DFT results

G0W0@r2SCAN predicts that monoclinic lithium manganese dioxide (start: r²SCAN) has a G0W0 quasiparticle band gap (r2SCAN starting point) of 3.32 eV, a spin-conserving Eg^dir (G0W0/r²SCAN) of 3.34 eV, a CBM exchange splitting ΔEex (G₀W₀/r²SCAN) of 0.00 eV and a valence band edge spin splitting (G0W0 on r2SCAN) of 0.00 eV.